Calculated properties

We ran PBE on La2Ag4TlCd (P4/mmm) and found that its bulk modulus B_0 is 59 GPa.
We ran HSE06 on Hg3S2Se (#9) (remark: doubtful: it includes the strain energy of another functional's geometry) and found that its ΔE vs. Imm2 order is -0.194 meV per atom.